crystal  space group  method  atomic volume [Å3/atom]
Bi1 Cu3 O4  P6_3/mmc, hexagonal  rev-vdW-DF2  13.4